Computed values

MoN (Pnma), P trapped at a vacancy of N
functional: RPBE on rescaled r2SCAN geometries
remark: not checked against measurements; the small cell strains the interstitial, raising its energy
common logarithm of the vacancy content per matrix atom that puts half of the P in P–vacancy complexes at 100 °C: -52.6
common logarithm of the vacancy content per matrix atom that puts half of the P in P–vacancy complexes at 400 °C: -29.1
common logarithm of the vacancy content per matrix atom that puts half of the P in P–vacancy complexes at 800 °C: -18.2